Computed values

When the reaction TiF4* + SiI3* → TiF3* + SiFI3* on Si-terminated C49-TiSi2(021) (axes a < c < b) is calculated with rev-vdW-DF2 (remark: further bonds break past the saddle), the d(Ti–F) at the transition state for the bond being cleaved is 1.87 Å, the length of the forming F-Si bond in the transition state is 2.20 Å, the magnitude of the TS imaginary frequency with the slab atoms held fixed is 125 cm-1, the total net Bader charge of the adsorbed species in the TS geometry is -0.51 e and the ZPE correction to the forward barrier is -0.01 eV.